Task: estimate the r2SCAN+U result for rhombohedral chromium tungsten fluoride CrWF₆ (R3̄).
Answer: Curie temperature TC 25 K, T_ord (mean field) 32 K, asymptotic Curie temperature -19 K and magnon bandwidth 6.2 meV

Task: estimate the r2SCAN meta-GGA result for orthorhombic yttrium magnesium germanide Y₆Mg₅Ge (Cmmm).
Answer: enthalpy of formation -0.23 eV per atom

Q: What does r2SCAN+U+rVV10 give for monoclinic potassium cobalt molybdenum chloride KCoMoCl₆ (C2)?
A: The average Bader volume of K is 21.6 Å3, the average Bader volume of Co is 10.5 Å3, the average Bader volume of Mo is 14.1 Å3 and the average Bader volume of Cl is 30.8 Å3.

Task: estimate the r2SCAN meta-GGA result for orthorhombic calcium magnesium chromium nitride CaMg₂CrN₄ (Pmn2₁).
Answer: elastic modulus c11 194 GPa, elastic modulus c12 122 GPa, elastic modulus c13 100 GPa, elastic modulus c22 164 GPa, elastic modulus c23 68.8 GPa and elastic modulus c33 171 GPa

Task: estimate the r2SCAN meta-GGA result for cubic europium boride EuB₆ (Pm3̄m).
Answer: Eu 5d orbital occupancy per atom 1.2, occupied Eu 5d band centre relative to EF -5.24 eV, Eu 4f orbital occupancy per atom 6.8, occupied Eu 4f band centre relative to EF -0.28 eV, B 2p orbital occupancy per atom 2.4 and occupied B 2p band centre relative to EF -4.97 eV

Q: What does r2SCAN+rVV10 give for C14H14Cu2I2N4 (P-1)?
A: The bulk elastic modulus is 16 GPa.

Q: What does r2SCAN meta-GGA give for trigonal Sr₂Zn₂O₂TeS (P3m1)?
A: The mn* parallel to the (001) plane is 0.23 mₑ and the electron m* (∥ c) is 0.72 mₑ.

Task: estimate the r2SCAN meta-GGA result for monoclinic lithium cerium zirconium nitride LiCeZrN₃ (P2₁/m).
Answer: N 2p orbital occupancy per atom 4.1 and VBM-referenced center of mass of the occupied N 2p partial DOS -1.78 eV

Task: estimate the r2SCAN meta-GGA result for tetragonal strontium platinum boride SrPt₄B₄ (I4/m).
Answer: unscreened intraband plasma energy 3.73 eV, minimum unscreened plasma energy over polarizations 3.05 eV, lowest plasmon frequency 16.46 eV, solar absorptance of an opaque sample 44 %, fraction of daylight transmitted by a 10-nm-thick film 23 % and hyperbolic window width 0.00 eV

Task: estimate the r2SCAN+rVV10 shifted to the HSE06 gap result for rhombohedral ordered Cs₀.₅Li₀.₅TlBr₄ (R32).
Answer: lowest photon energy with direct absorption coefficient α_dir ≥ 1 μm⁻¹ 2.88 eV, calculated energy difference ΔE (absorption onset minus band gap) 0.12 eV, lowest photon energy with direct absorption coefficient α_dir ≥ 10 μm⁻¹ 3.14 eV, 589 nm absorption coefficient due to k-conserving transitions 0.00 per μm and ideal solar cell efficiency η (thickness L = 0.5 μm, direct absorption) 6.0 %

Task: estimate the r2SCAN+rVV10 result for TlPtH2Cl8 (C2/m).
Answer: separation of the two highest valence bands in the VBM spin channel 0.24 eV

Q: What does r2SCAN meta-GGA give for tetragonal samarium osmium boride SmOs₄B₄ (P4₂/n)?
A: The minimum B–B interatomic distance is 1.77 angstrom, the shortest Os–B bond length is 2.12 angstrom and the shortest Sm–B bond length is 2.91 angstrom.

Q: What does r2SCAN meta-GGA give for monoclinic Ca-Ni-Ga compound Ca₂NiGa₃ (Cm)?
A: The unscreened intraband plasma energy is 3.78 eV, the minimum unscreened plasma energy over polarizations is 2.74 eV, the lowest plasmon frequency is 13.04 eV, the plasmonic quality factor −ε1/ε2 at 633 nm is 0.03, the solar absorptance of an opaque sample is 42 % and the fraction of daylight transmitted by a 10-nm-thick film is 23 %.

Task: estimate the r2SCAN meta-GGA result for tetragonal bismuth thorium nitride BiTh₂N₂ (I4/mmm).
Answer: hyperbolic window width 1.33 eV and average interband contribution to Im(ε) in the 800–2500 nm range 1.6

Task: estimate the r2SCAN meta-GGA result for tetragonal Sc-Al-Sn compound Sc₅Al₂Sn (I4/mcm).
Answer: hyperbolic window width 0.00 eV and average interband contribution to Im(ε) in the 800–2500 nm range 38

Q: What does r2SCAN meta-GGA give for tetragonal scandium silicide Sc₁₁Si₁₀ (I4/mmm)?
A: The enthalpy of formation is -0.81 eV per atom.